Calculated properties

| Compound | Symmetry | System | Theory | Remark | Ionization potential [eV] |
|---|---|---|---|---|---|
| Bi3 S6 Sb1 | - | 2D sheet | PBE0@PBE | doubtful | 6.21 |
| Pb2 S1 Se1 | C2/m, No. 12 | (010) surface, t_film = 8.4 Å | GGA-PBEsol | - | 4.51 |